First-principles data

NH₂/NH-terminated β-Si₃N₄(0001) (6.0 and 6.0 nm⁻², respectively), etch step (*N)2(*NH)Si(NH2) + SF4(g) → (*N)2(*NH)SiF + SF3(NH2)(g) (SF4 replacing NH2), 1.50 nm² cell / r2SCAN+rVV10 / length of the new Si-F bond in the product: 1.61 Å